DFT results

Q: What does one-shot HSE06 on r²SCAN+rVV10 orbitals and geometries give for a slab model of the orthorhombic Pca21 HfO₂ (110) surface (free-standing, 8 cation layers) (polar c axis, coverage of 1 NH₃ per 36 Å² on each face) (remark: not checked against measurements)?
A: The E_surf (mean of both faces, relative to the crystal and free NH3 at 0 K) is 1.02 J m-2, the relative energy ΔE taking the bulk m-phase (P21/c) and isolated NH₃ at 0 K as zero is 361.8 meV per cation, the bulk energy of the parent phase with respect to monoclinic P21/c bulk is 71.9 meV per cation and the total-energy change on adsorption per NH₃ added to the pristine slab (negative if stabilizing) is -1.489 eV.

Q: What does one-shot HSE06 on r²SCAN+rVV10 orbitals and geometries give for a free-standing (001) slab of monoclinic (P21/c) Hf₀.₅Zr₀.₅O₂ with 6 cation layers (Hf planes alternating with Zr planes, H₂O coverage: 4 per 27 Å² cell on each face) (remark: the same calculation in r2SCAN+rVV10 missed its lab check)?
A: The E_surf (mean of both faces, relative to the crystal and free H2O at 0 K) is -0.58 J m-2 and the total-energy change on adsorption per H₂O added to the pristine slab (negative if stabilizing) is -0.881 eV.

Q: What does LDA on r²SCAN+rVV10 geometries give for a free-standing (011) slab of monoclinic (P21/c) ZrO₂ with 7 cation layers (uncovered surfaces) (remark: not checked against measurements)?
A: The E_surf (mean of both faces) is 1.87 J m-2, the energy measured from that of the bulk P21/c monoclinic structure is 633.2 meV per cation and the magnitude of the vacuum-level step across the film is 0.37 eV.